Simulation summary

We ran r2SCAN meta-GGA on Sn-doped monoclinic Hf$_{0.5}$Zr$_{0.5}$O$_{2}$ (P21/c) with 18.8% of cation sites substituted (zero pressure, one Hf$_{13}$Zr$_{13}$Sn$_{6}$O$_{64}$ SQS) (remark: not checked against measurements) and found that its theoretical energy gap (counting any defect levels) is 3.97 eV.
We ran rev-vdW-DF2//r2SCAN+rVV10 on Mo(CO)6 adsorbed on a full inhibitor layer of ethanol (bound by EtOH → C2H5O* + ½ H2; 5.9 per nm²), less one molecule per cell, on clean Mo(110) (1.54 nm² supercell) (remark: not checked against measurements; the adsorbed molecule has taken so much charge that it has all but reacted; the inhibitors move aside, over an unknown barrier; the reference layer relaxed to a lower form) and found that its molecular adsorption energy (negative if bound) is -2.96 eV.
When the gas-phase reaction Cu(acnac) → Cu + acnac (acnac: 4-methylamino-3-penten-2-onato) is calculated with ωB97M-V//PBE0-D3(BJ) (remark: not checked against measurements), the reaction enthalpy for bond cleavage at 298 K is 334.3 kJ/mol, the reaction Gibbs free energy at 298 K and 1 bar is 289 kJ/mol, the reaction Gibbs free energy at 500 K and 1 bar is 259 kJ/mol and the reaction Gibbs free energy at 700 K and 1 bar is 230 kJ/mol.
When the reaction RhCp(CO)2* → RhCp(CO)* + CO* on Rh(111) precovered with 1.3 (Cp) per nm² (surface cell area 1.57 nm²) is calculated with r2SCAN+rVV10//rev-vdW-DF2 (remark: the same calculation in rev-vdW-DF2 missed its lab check on clean surfaces' barriers; it may split as it lands; the slab's lower magnetic state isn't used), the intrinsic activation energy of the surface step, from the adsorbed reactant is 0.11 eV.
We ran HSE06 hybrid DFT on interstitial H in ZnTe (F-43m) (in its lowest form at each charge) (remark: not checked against measurements) and found that its Fermi level above E$_{V}$ at which the stable charge state changes between +1 and -1, for a hydrostatic volume change of -1.5% is 1.144 eV, its Fermi level above E$_{V}$ at which the stable charge state changes between +1 and -1, for a hydrostatic volume change of +1.5% is 1.208 eV, its E$_{v}$-referenced +1/-1 charge-state transition energy at +2% biaxial strain in the (001) plane, most favourable orientation is 1.120 eV, its ε(+1/-1) − E$_{VBM}$ for the lowest-energy orientation under [110] uniaxial stress at -1% strain is 1.116 eV and its ε(+1/-1) − E$_{VBM}$ for the lowest-energy orientation under [110] uniaxial stress at +1% strain is 1.165 eV.
When an O atom (bonded to 1 In, 2 Ga and 1 Zn; 3.50 Å from the defect) at interstitial H (charge -1; as a hydroxyl; nearest metals Ga at 2.3 Å, Zn at 2.5 Å, Zn at 2.6 Å, In at 3.0 Å and Zn at 3.1 Å) in amorphous InGaZnO4 (cooled at 3 K/ps) is calculated with r2SCAN meta-GGA (remark: such values missed their lab check; a learned potential made the glass; it may ionize in a larger cell; metals trap two of the electrons, and in HSE06 such forms are almost never as stable as charge +1; the sign means little, as η is near 1), the ¹⁷O quadrupolar coupling constant C_Q is -3.78 MHz and the η$_{Q}$ is 0.90.
When a C atom (bonded to 2 H, N and C; C-N 1.48 Å, C-C 1.54 Å) of intact adsorbed trimethyl(pyrrolidino)silane on Ru(0001), with a quarter layer of O in hcp hollows (2×2) (coverage 0.99 per nm²) is calculated with RPBE ΔSCF on r2SCAN+rVV10 geometries (remark: its lab check passed, but had no case like this; the hole is probably overscreened in this small cell), the C 1s binding energy (referenced to the Fermi level, calibrated to one measured line) is 285.50 eV.
When the twin boundary with (212) boundary plane in WSi$_{2}$ (C11b structure) is calculated with r2SCAN meta-GGA, the maximum interstitial hole radius (hole center to nearest nucleus) is 2.11 angstrom.
We ran r2SCAN+rVV10//rev-vdW-DF2 on CH$_{2}$C(CH)CH$_{2}$ on Al-terminated RuAl(100) (remark: the same calculation in rev-vdW-DF2 missed its lab check) and found that its energy of formation from CH$_{4}$(g) and H$_{2}$(g) is 4.19 eV.
When the reaction C5H9O2* + H* → tBuCOOH at a full inhibitor layer of pivalic acid (bound by tBuCOOH + OH* → C5H9O2* + H2O; 3.6 per nm²) on amorphous Al$_{2}$O$_{3}$ surface bearing 7.2 OH groups per nm² (1.11 nm² supercell) is calculated with transition-state theory on HSE06-D3(BJ)//r2SCAN+rVV10 (remark: r2SCAN+rVV10 missed its lab check on layers' densities and losses; one patch of a glass that a learned potential made; the loss may only thin the layer; the slab has a lower form), the log10 of the site-normalised net rate (s⁻¹) at 150 °C, parallel reactions not considered is 0.4, the log10 of the site-normalised net rate (s⁻¹) at 250 °C, parallel reactions not considered is 3.9, the log10 of the site-normalised net rate (s⁻¹) at 350 °C, parallel reactions not considered is 5.9 and the log10 of the site-normalised net rate (s⁻¹) at 450 °C, parallel reactions not considered is 7.1.
When a freestanding (011)-oriented Hf$_{0.5}$Zr$_{0.5}$O$_{2}$ thin film 3 cation layers thick, cut from the ferroelectric orthorhombic Pca2_1 phase (bulk polarization along c, layer-by-layer Hf/Zr ordering, no adsorbates, face labels follow the as-cut polarization) is calculated with r2SCAN+rVV10 (remark: this method missed its lab check; the film left that phase as it relaxed, and what it became depends on the search), the (d_1,2 − d$_{bulk}$)/d$_{bulk}$ for cation planes numbered from the +P face is -0.2 % and the (d_2,3 − d$_{bulk}$)/d$_{bulk}$ for cation planes numbered from the +P face is -12.1 %.
We ran HSE06 on r2SCAN geometries on a Ga atom (bonded to 4 O; 3.04 Å from the defect) at an O vacancy (charge 0; the missing O was bonded to 2 In and 1 Ga; nearest metals In at 1.8 Å, In at 2.3 Å, Ga at 3.0 Å, Ga at 3.1 Å and Ga at 3.3 Å) in amorphous In-Ga oxide (In:Ga = 1:1) (remark: such values missed their lab check; a learned potential made the glass; the sign means little, as η is near 1) and found that its NQCC C_Q for Ga-71 is -13.0 MHz.
When the CsCl-type NiAl(110) / CsCl-type RuAl(110) junction (stacking listed from the bottom, up to 2.1% strain, close-packed rows aligned) is calculated with LAK + Landauer transport (remark: the same calculation in r2SCAN missed its lab check on sharp joins of pure metals; an idealized interface), the RA is 1.40 fΩ m², the average reflected fraction of electrons incident from the lower NiAl crystal is 56.1 %, the mean electron reflection probability for incidence from the upper RuAl is 67.4 % and the ballistic Landauer conductance per unit area is 0.4398 ×10¹⁵ S/m².
When the reaction NH2* + H* → NH3(g) (recombinative desorption) at two neighbouring top atoms (Ga-NH2 and Ga-H) on otherwise H-covered GaN(0001), strained by +3.0% in its plane (H on three top atoms in four, 1.11 nm² cell) is calculated with r2SCAN+rVV10 (remark: not checked against measurements), the reaction energy with products at infinite separation is 2.59 eV, the ΔE$_{rxn}$ (adsorbed products, before desorption) is 0.74 eV and the desorption energy of the gaseous product is 1.85 eV.
We ran r2SCAN meta-GGA on B on Si's site next to S on Si's site in diamond cubic Si (Fd-3m) (charge +1, C3v symmetry, atom: the defect's S, with 3 Si as neighbours) and found that its single-atom spring constant k$_{max}$ along the stiffest direction with all other atoms clamped is 8.80 eV/Å², its self-force constant along the middle principal axis with the rest of the lattice frozen is 8.69 eV/Å² and its on-site force constant along the softest direction (all other atoms fixed) is 5.02 eV/Å².
We ran optB88-vdW//rev-vdW-DF2 on AlH$_{3}$Br(a) → AlH$_{2}$Br(a) + H(a) on the W(110) facet (remark: this method puts whole depositions too far uphill) and found that its energy change of the surface reaction, each species adsorbed on its own is -0.19 eV.